DFT results

| crystal | symmetry | case | theory | remark | result |
|---|---|---|---|---|---|
| the reaction HCHO* → CH2* + O* on Ir(111) precovered with 13.6 F per nm² | - | 1.03 nm² cell | r2SCAN+rVV10//rev-vdW-DF2 | not checked against measurements | reaction energy (each species adsorbed separately) 1.44 eV |
| monoclinic hafnium dioxide | - | arsenic atom occupying an oxygen lattice site, at the O site with 3 Hf neighbors (average distance 2.08 Å), spin moment 0 μB in the +1 charge state and 1 μB in the 0 charge state | r²SCAN | it has rearranged away from the named sites; one charge is never the lowest (negative U); this method missed its lab check | transition level above valence band (+1/0) 2.74 eV; transition level below conduction band (+1/0) 1.85 eV |
| Si (elemental silicon) | - | substitutional antimony next to the hydrogen interstitial, lowest-energy configuration for each charge state | HSE06 | - | relaxation volume (charge 0) 13.1 Å³; slope of the formation energy with tensile biaxial strain in the (001) plane (charge 0) -101 meV/%; slope of the formation energy with tensile strain under uniaxial stress along [110] (charge 0, minimum over orientations) -53 meV/%; slope of the formation energy with tensile strain under uniaxial stress along [110] (charge 0, maximum over orientations) -41 meV/% |
| an isolated pair of neutral K and Te atoms | - | lowest electronic state found, spin-unrestricted | scalar-relativistic r2SCAN | - | expectation value of S² (0.25 Å apart) 1.51; expectation value of S² (0.3 Å apart) 3.75; expectation value of S² (0.35 Å apart) 3.75; expectation value of S² (0.4 Å apart) 0.76; expectation value of S² (0.45 Å apart) 0.76; expectation value of S² (0.5 Å apart) 3.76 |
| cubic Pd (palladium) | #225 | S<sub>i</sub> migration, H<sub>2</sub>S/H<sub>2</sub> atmosphere at 1 bar per gas, treated as a dilute solid solution with no compound precipitation | RPBE + harmonic transition-state theory on rescaled r2SCAN geometries and vibrations | not checked against measurements; run without spin, though r2SCAN would give the crystal moments | log10 of the permeability in atoms/(m s) (100 °C) -1.7; log10 of the permeability in atoms/(m s) (400 °C) 7.9; log10 of the permeability in atoms/(m s) (800 °C) 12.4 |
| polar orthorhombic (Pca21) Hf0.5Zr0.5O2 with Be on 9.38% of the cation sites and compensating vacancies on 4.69% of the O sites | - | stress-free, one quasi-random Zr15Hf14Be3O61 cell | r²SCAN | - | mean static permittivity (at fixed strain) 23.0; static permittivity along the long axis a (at fixed strain) 21.4; static permittivity along b (at fixed strain) 22.9; static permittivity along the polar axis c (at fixed strain) 24.7 |
| AlSb (aluminium antimonide) | - | oxygen interstitial, q = -2, defect density 1×10²⁰ cm⁻³, RTA at 300 K, without phonon-carrier scattering | PBEsol (partly with r2SCAN force constants) + T-matrix and Boltzmann transport | the same calculation in r2SCAN missed its lab check on dopants that give free carriers; the defect's scattering is probably a little low | phonon frequency (below which 50% of the heat is carried) 0.85 THz; phonon mean free path (below which 50% of the heat is carried) 620 nm |
| β-Si3N4(0001) with 6.0 OH and 6.0 NH per nm² | - | acetylacetone (enol) adsorbed, 1.50 nm² cell | r2SCAN+rVV10 | the slab has a lower form | change in the cell's dipole moment on adsorption (positive if its positive end points outward) 0.69 e Å; zero-point correction to the adsorption energy 0.04 eV; harmonic entropy of adsorption (250 °C, 1 bar) -172 J/(mol K) |
| YNiC2 | Amm2 | r2SCAN structure, axes a < b < c | r2SCAN + spin-orbit coupling | the lattice has imaginary phonons at 295 K in one or more functionals | ballistic conductance per area (across the (001) plane) 0.185 ×10¹⁵ S/m²; ballistic conductance per area (across the (100) plane) 0.573 ×10¹⁵ S/m²; ballistic conductance per area (across the (010) plane) 0.277 ×10¹⁵ S/m²; ballistic conductance per area (across the (110) plane) 0.458 ×10¹⁵ S/m²; ballistic conductance per area (across the (101) plane) 0.498 ×10¹⁵ S/m²; ballistic conductance per area (across the (011) plane) 0.246 ×10¹⁵ S/m² |
| hydroxyl-covered α-Al<sub>2</sub>O<sub>3</sub>(0001) surface bearing 15.3 bridging OH groups nm⁻² | - | reaction O-H* + Hf(OtBu)4 → O-Hf(OtBu)3* + tBuOH (first ligand exchange), slab model with a 1.37 nm² lateral cell | transition-state theory on HSE06-D3(BJ)//r2SCAN+rVV10 | r2SCAN+rVV10 missed its lab check on barriers; crowded by its periodic images | log10 of the rate constant of crossing the barrier in s⁻¹ (from the adsorbed state, 100 °C) 8.1; log10 of the rate constant of crossing the barrier in s⁻¹ (from the adsorbed state, 200 °C) 9.1; log10 of the rate constant of crossing the barrier in s⁻¹ (from the adsorbed state, 300 °C) 9.8; log10 of the rate constant of crossing the barrier in s⁻¹ (from the adsorbed state, 400 °C) 10.2 |
| TaC | Fm-3m | slip by 1/2[1-10] on (111) | RPBE on r2SCAN geometries | not checked against measurements | unstable stacking fault energy (relaxed only along the normal) 2446 mJ/m² |
| the gas-phase dissociative electron attachment e⁻ + SiI(NMe2)3 → Si(NMe2)3⁻ + I | - | - | B2GP-PLYP-D3(BJ)//ωB97X-D3(BJ) | not checked against measurements | thermochemical threshold energy at 0 K 2.68 eV |